calcium zinc germanide Ca3Zn2Ge4 [#12], (110) surface plane, 11.7 Å film / DFT (r2SCAN) / E_surf 0.8 J m-2